2H-CuGaO2 [P63/mmc], (11-20) surface, 7.4 Å film
functional: PBEsol
nearest-neighbor distance averaged over all atoms: 1.857 angstrom
distance between the top and bottom atomic planes of the slab: 6.030 angstrom
minimum nearest-neighbour distance: 1.824 angstrom

Zr3Ta2C5 [R-3m], (100) surface, 8.4 Å film
functional: PBE
nearest-neighbor distance averaged over all atoms: 2.142 angstrom
distance between the top and bottom atomic planes of the slab: 7.568 angstrom
minimum nearest-neighbour distance: 2.014 angstrom

rhombohedral Al2CO (aluminum monoxycarbide) [R3m], (11-20) face, 4.8 Å film
functional: PBEsol
nearest-neighbor distance averaged over all atoms: 1.853 angstrom
distance between the top and bottom atomic planes of the slab: 3.550 angstrom
minimum nearest-neighbour distance: 1.800 angstrom

hexagonal TaInS2 (11-20) surface [P-6m2], 9.8 Å film
functional: PBEsol
nearest-neighbor distance averaged over all atoms: 2.511 angstrom
distance between the top and bottom atomic planes of the slab: 8.442 angstrom
minimum nearest-neighbour distance: 2.345 angstrom

trigonal ordered Mg0.5Zn0.5O (11-20) surface [P3m1], 8.2 Å film
functional: PBE
nearest-neighbor distance averaged over all atoms: 1.943 angstrom
distance between the top and bottom atomic planes of the slab: 6.642 angstrom
minimum nearest-neighbour distance: 1.884 angstrom

hexagonal MoN (molybdenum mononitride) [P6_3/mmc], (10-10) face, 4.9 Å film
functional: PBEsol
nearest-neighbor distance averaged over all atoms: 2.070 angstrom
distance between the top and bottom atomic planes of the slab: 3.803 angstrom
minimum nearest-neighbour distance: 2.064 angstrom

fluorite-type Al2Cu (110) surface, 8.2 Å film
functional: PBE
nearest-neighbor distance averaged over all atoms: 2.517 angstrom
distance between the top and bottom atomic planes of the slab: 6.255 angstrom
minimum nearest-neighbour distance: 2.509 angstrom

HfZr4O10 [I4/m], (100) surface, 8.0 Å film
functional: PBEsol
nearest-neighbor distance averaged over all atoms: 2.008 angstrom
distance between the top and bottom atomic planes of the slab: 7.396 angstrom
minimum nearest-neighbour distance: 1.936 angstrom

orthorhombic Hf2Ta3C5 (010) surface [Immm], 9.0 Å film
functional: PBEsol
nearest-neighbor distance averaged over all atoms: 2.166 angstrom
distance between the top and bottom atomic planes of the slab: 6.871 angstrom
minimum nearest-neighbour distance: 2.040 angstrom

monoclinic ordered InP0.5As0.25Sb0.25 (010) surface [Cm], 6.4 Å film
functional: PBEsol
nearest-neighbor distance averaged over all atoms: 2.584 angstrom
distance between the top and bottom atomic planes of the slab: 5.189 angstrom
minimum nearest-neighbour distance: 2.514 angstrom

rock salt scandium bismuthide (001) surface [Fm-3m], 15.0 Å film
functional: PBEsol
nearest-neighbor distance averaged over all atoms: 2.928 angstrom
distance between the top and bottom atomic planes of the slab: 12.19 angstrom
minimum nearest-neighbour distance: 2.867 angstrom

Al5InAs6 [Cm], (010) surface, 18.3 Å film
functional: PBEsol
nearest-neighbor distance averaged over all atoms: 2.463 angstrom
distance between the top and bottom atomic planes of the slab: 17.07 angstrom
minimum nearest-neighbour distance: 2.425 angstrom

orthorhombic NiIn4 (110) surface [Ccce], 10.9 Å film
functional: PBEsol
nearest-neighbor distance averaged over all atoms: 2.549 angstrom
distance between the top and bottom atomic planes of the slab: 9.076 angstrom
minimum nearest-neighbour distance: 2.516 angstrom

orthorhombic K2SnTe3 (001) surface [Cmce], 13.3 Å film
functional: PBE
nearest-neighbor distance averaged over all atoms: 3.039 angstrom
distance between the top and bottom atomic planes of the slab: 12.05 angstrom
minimum nearest-neighbour distance: 2.743 angstrom

rhombohedral MgCaO2 (10-10) surface [R-3m], 5.5 Å film
functional: PBEsol
nearest-neighbor distance averaged over all atoms: 2.024 angstrom
distance between the top and bottom atomic planes of the slab: 5.170 angstrom
minimum nearest-neighbour distance: 1.886 angstrom

trigonal BiTeI (bismuth telluroiodide) [P3m1], sheet, 3 layers
functional: r2SCAN+D3(BJ)
nearest-neighbor distance averaged over all atoms: 3.117 angstrom
out-of-plane distance between the outermost atoms: 17.89 angstrom
mean spacing of neighbouring layers: 7.056 angstrom

SrIn2As2 [P63/mmc], (11-20) surface, 4.3 Å film
functional: PBE
nearest-neighbor distance averaged over all atoms: 2.702 angstrom
distance between the top and bottom atomic planes of the slab: 2.312 angstrom
minimum nearest-neighbour distance: 2.615 angstrom

Mn2ZnAl [P4/mmm], (110) surface, 7.7 Å film
functional: PBEsol
nearest-neighbor distance averaged over all atoms: 2.559 angstrom
distance between the top and bottom atomic planes of the slab: 5.903 angstrom
minimum nearest-neighbour distance: 2.537 angstrom

TaNbP2 [Pc], (010) surface, 4.7 Å film
functional: PBEsol
nearest-neighbor distance averaged over all atoms: 2.483 angstrom
distance between the top and bottom atomic planes of the slab: 3.796 angstrom
minimum nearest-neighbour distance: 2.443 angstrom

rhombohedral ScAlO3 (scandium aluminate) [R3c], (11-20) face, 7.7 Å film
functional: PBE
nearest-neighbor distance averaged over all atoms: 1.886 angstrom
distance between the top and bottom atomic planes of the slab: 6.717 angstrom
minimum nearest-neighbour distance: 1.810 angstrom

orthorhombic WTiO4 (100) surface [Imm2], 8.0 Å film
functional: PBEsol
nearest-neighbor distance averaged over all atoms: 1.822 angstrom
distance between the top and bottom atomic planes of the slab: 6.887 angstrom
minimum nearest-neighbour distance: 1.757 angstrom

cubic ScGa (110) surface [Pm-3m], 14.2 Å film
functional: PBE
nearest-neighbor distance averaged over all atoms: 2.903 angstrom
distance between the top and bottom atomic planes of the slab: 12.04 angstrom
minimum nearest-neighbour distance: 2.900 angstrom

monoclinic Ga2AlNP2 (010) surface [Cm], 5.5 Å film
functional: PBE
nearest-neighbor distance averaged over all atoms: 2.056 angstrom
distance between the top and bottom atomic planes of the slab: 4.280 angstrom
minimum nearest-neighbour distance: 1.810 angstrom

CoAuAs2S2 [P21], (100) surface, 5.9 Å film
functional: PBE
nearest-neighbor distance averaged over all atoms: 2.311 angstrom
distance between the top and bottom atomic planes of the slab: 4.315 angstrom
minimum nearest-neighbour distance: 2.225 angstrom

monoclinic RuNiGe2 (100) surface [P2_1], 4.7 Å film
functional: PBEsol
nearest-neighbor distance averaged over all atoms: 2.403 angstrom
distance between the top and bottom atomic planes of the slab: 3.184 angstrom
minimum nearest-neighbour distance: 2.387 angstrom

rhombohedral VHfTaSe6 [R3], sheet, 2 layers
functional: PBE+D3(BJ)
nearest-neighbor distance averaged over all atoms: 2.563 angstrom
out-of-plane distance between the outermost atoms: 9.267 angstrom
mean spacing of neighbouring layers: 6.053 angstrom

ZrHfO4 [Pmmn], (010) surface, 5.3 Å film
functional: r2SCAN
nearest-neighbor distance averaged over all atoms: 2.063 angstrom
distance between the top and bottom atomic planes of the slab: 3.801 angstrom
minimum nearest-neighbour distance: 2.022 angstrom

WC-type TaC [P-6m2], (11-20) surface, 7.6 Å film
functional: PBEsol
nearest-neighbor distance averaged over all atoms: 2.136 angstrom
distance between the top and bottom atomic planes of the slab: 5.809 angstrom
minimum nearest-neighbour distance: 2.035 angstrom

cubic Cs2SiF6 (cesium hexafluorosilicate) [Fm-3m], (110) face, 9.4 Å film
functional: r2SCAN
nearest-neighbor distance averaged over all atoms: 2.005 angstrom
distance between the top and bottom atomic planes of the slab: 8.478 angstrom
minimum nearest-neighbour distance: 1.678 angstrom

tetragonal Zr2OsCu (110) surface [P4/mmm], 6.9 Å film
functional: PBE
nearest-neighbor distance averaged over all atoms: 2.748 angstrom
distance between the top and bottom atomic planes of the slab: 4.706 angstrom
minimum nearest-neighbour distance: 2.694 angstrom

α-quartz silica (0001) surface, 16.4 Å film
functional: PBEsol
nearest-neighbor distance averaged over all atoms: 1.606 angstrom
distance between the top and bottom atomic planes of the slab: 15.47 angstrom
minimum nearest-neighbour distance: 1.525 angstrom

GaAlSb2 [Cm], (010) surface, 11.0 Å film
functional: PBE
nearest-neighbor distance averaged over all atoms: 2.780 angstrom
distance between the top and bottom atomic planes of the slab: 9.174 angstrom
minimum nearest-neighbour distance: 2.695 angstrom